DFT results

Calculations on S at the Σ5 (001) twist boundary in face-centred cubic Ir (solute on the roomiest Ir site, 0.74 nm² of boundary per solute atom) with DFT-r2SCAN (remark: this method missed its lab check) yield an E$_{seg}$ relative to a substitutional site in bulk Ir (negative if bound) of -1.24 eV.